| Formula | Space group | Functional | Remark | Formation energy referenced to the R3m phases of TiSn3S4Te4 and TiSn3S4Se4 [meV atom⁻¹] |
|---|---|---|---|---|
| TiSn3S4Te3Se | Cm, monoclinic | r2SCAN meta-GGA | doubtful: it includes the strain energy of another functional's geometry | -7.046 |